Computed values

hexagonal Al2AuMg6 in P-62m, hexagonal by r2SCAN => elastic stiffness C11 109 GPa, elastic stiffness C12 35.0 GPa, elastic stiffness C13 39.5 GPa, elastic stiffness C33 61.7 GPa, elastic stiffness C44 25.0 GPa
orthorhombic MoTaB in Cmcm, orthorhombic by r2SCAN => elastic stiffness C44 158 GPa, elastic stiffness C55 193 GPa, elastic stiffness C66 174 GPa
orthorhombic TiZrAgS4 in Imm2, orthorhombic by r2SCAN => elastic stiffness C44 26.1 GPa, elastic stiffness C55 28.8 GPa, elastic stiffness C66 17.1 GPa
monoclinic NiLa3C4 in C2/m, monoclinic by r2SCAN => elastic stiffness C44 52.4 GPa, elastic stiffness C55 35.2 GPa, elastic stiffness C66 8.2 GPa, elastic stiffness C15 -31.1 GPa, elastic stiffness C25 3.7 GPa, elastic stiffness C35 12.8 GPa
orthorhombic HgSrGeSe4 in Ama2, orthorhombic by r2SCAN+rVV10 => elastic stiffness C44 25.2 GPa, elastic stiffness C55 16.8 GPa, elastic stiffness C66 12.0 GPa
Ta4BTe5 in C2/m by r2SCAN => elastic stiffness C11 78.1 GPa, elastic stiffness C12 12.6 GPa, elastic stiffness C13 25.4 GPa, elastic stiffness C22 155 GPa, elastic stiffness C23 43.8 GPa, elastic stiffness C33 137 GPa
monoclinic CoLa3Ge in P21/m, monoclinic by r2SCAN => elastic stiffness C11 68.5 GPa, elastic stiffness C12 25.9 GPa, elastic stiffness C13 40.2 GPa, elastic stiffness C22 74.3 GPa, elastic stiffness C23 32.3 GPa, elastic stiffness C33 71.3 GPa
La2AlSi in Amm2 by r2SCAN => elastic stiffness C44 33.6 GPa, elastic stiffness C55 25.8 GPa, elastic stiffness C66 58.6 GPa
tetragonal Sn13Ni4Ca7 in P4/m, tetragonal by r2SCAN => elastic stiffness C16 2.0 GPa
C15H11NO4 in P-1 by r2SCAN+rVV10 => elastic stiffness C45 0.3 GPa, elastic stiffness C46 1.3 GPa, elastic stiffness C56 1.0 GPa
monoclinic In3ScY2Se6 in C2/m, monoclinic by r2SCAN+rVV10 => elastic stiffness C11 81.0 GPa, elastic stiffness C12 21.9 GPa, elastic stiffness C13 28.0 GPa, elastic stiffness C22 81.0 GPa, elastic stiffness C23 27.6 GPa, elastic stiffness C33 81.2 GPa
triclinic C16H4N4Cl4 in P-1, triclinic by r2SCAN+rVV10 => elastic stiffness C44 20.7 GPa, elastic stiffness C55 11.3 GPa, elastic stiffness C66 11.5 GPa, elastic stiffness C14 -4.7 GPa, elastic stiffness C15 -4.8 GPa, elastic stiffness C16 5.8 GPa
monoclinic V3Cd4KO12 in Cc, monoclinic by r2SCAN => elastic stiffness C11 144 GPa, elastic stiffness C12 58.8 GPa, elastic stiffness C13 73.8 GPa, elastic stiffness C22 149 GPa, elastic stiffness C23 67.4 GPa, elastic stiffness C33 142 GPa
monoclinic V6SrO11 in P21/m, monoclinic by r2SCAN+U => elastic stiffness C46 0.1 GPa
trigonal Ti2ScBa3O9 in P-3m1, trigonal by r2SCAN => elastic stiffness C11 279 GPa, elastic stiffness C12 96.8 GPa, elastic stiffness C13 86.2 GPa, elastic stiffness C33 262 GPa, elastic stiffness C44 84.4 GPa, elastic stiffness C14 3.4 GPa
tetragonal AlPd4Y2Ge3 in P-4m2, tetragonal by r2SCAN => elastic stiffness C11 177 GPa, elastic stiffness C12 79.7 GPa, elastic stiffness C13 116 GPa, elastic stiffness C33 170 GPa, elastic stiffness C44 47.1 GPa, elastic stiffness C66 33.8 GPa
tetragonal GaPt5As in P4/mmm, tetragonal by r2SCAN => elastic stiffness C11 281 GPa, elastic stiffness C12 198 GPa, elastic stiffness C13 181 GPa, elastic stiffness C33 270 GPa, elastic stiffness C44 75.2 GPa, elastic stiffness C66 110 GPa
monoclinic InHg2CuSe4 in Cm, monoclinic by r2SCAN+rVV10 => elastic stiffness C46 0.2 GPa
orthorhombic CuCa2Ge3 in Fmmm, orthorhombic by r2SCAN => elastic stiffness C11 174 GPa, elastic stiffness C12 16.3 GPa, elastic stiffness C13 49.7 GPa, elastic stiffness C22 96.4 GPa, elastic stiffness C23 15.7 GPa, elastic stiffness C33 176 GPa
C5H16N2O11S2U in P-1 by r2SCAN+rVV10 => elastic stiffness C24 -2.9 GPa, elastic stiffness C25 -5.7 GPa, elastic stiffness C26 -1.4 GPa, elastic stiffness C34 -14.3 GPa, elastic stiffness C35 -5.6 GPa, elastic stiffness C36 1.1 GPa
tetragonal PdTiHf2 in P4/mmm, tetragonal by r2SCAN => elastic stiffness C11 166 GPa, elastic stiffness C12 102 GPa, elastic stiffness C13 106 GPa, elastic stiffness C33 187 GPa, elastic stiffness C44 55.2 GPa, elastic stiffness C66 60.9 GPa
triclinic CrGa2S4 in P-1, triclinic by r2SCAN+rVV10 => elastic stiffness C45 0.2 GPa, elastic stiffness C46 -0.7 GPa, elastic stiffness C56 0.0 GPa
monoclinic RuSi in P21/c, monoclinic by r2SCAN => elastic stiffness C11 429 GPa, elastic stiffness C12 226 GPa, elastic stiffness C13 181 GPa, elastic stiffness C22 446 GPa, elastic stiffness C23 138 GPa, elastic stiffness C33 252 GPa
TiRhSn in P63/mmc by r2SCAN => elastic stiffness C11 273 GPa, elastic stiffness C12 165 GPa, elastic stiffness C13 92.2 GPa, elastic stiffness C33 217 GPa, elastic stiffness C44 34.2 GPa